Calculated properties

## CsCNS [Pnma], B substituting for C, site fraction 1/8
r²SCAN+D3(BJ) results
total magnetization of the cell: 1 μ_B
max. atomic spin moment ms: 0.288 μ_B

## HfWO5 [Pm], neutral O vacancy (site 3 of 5), 28-atom cell, from the pure elements
DFT (PBE) results
defect formation enthalpy ΔHf: 4.34 eV

## ordered Hf0.5Zr0.5O2(0 1 0) surface [Pmmn], film thickness 7.1 Å
PBE0@PBE results
valence band maximum below the vacuum level: 7.26 eV

## InGaAlAs3(11-20) surface [P3m1], film thickness 6.2 Å
DFT (PBEsol) results
surface energy σ: 0.68 J/m²